According to RPBE on r2SCAN geometries, rhenium diffusion by exchange with a vacancy in IrAl in Pm-3m (Al-site substitutional–vacancy pair, vacancy also on the Al site) (remark: the same calculation in r2SCAN missed its lab check; an upper bound) has a diffusion activation energy at constant vacancy concentration of 2.41 eV.

According to optB86b-vdW on r2SCAN geometries, potassium diffusion by exchange with a vacancy in Ti5Si3 in P6_3/mcm (Ti-site substitutional–vacancy pair, vacancy also on the Ti site) (remark: the same calculation in r2SCAN missed its lab check) has a diffusion activation energy at constant vacancy concentration of 2.34 eV.

At the PBEsol on r2SCAN geometries level, tin diffusion by exchange with a vacancy in WC in P-6m2 (C-site substitutional–vacancy pair, vacancy also on the C site) (remark: the same calculation in r2SCAN missed its lab check; an upper bound) shows a diffusion activation energy at constant vacancy concentration of 3.29 eV.

According to DFT (r2SCAN), chromium diffusion by exchange with a vacancy in Ni2Al3 in P-3m1 (Al-site substitutional–vacancy pair, vacancy also on the Al site) (remark: this method missed its lab check; an upper bound) has a diffusion activation energy at constant vacancy concentration of 0.71 eV.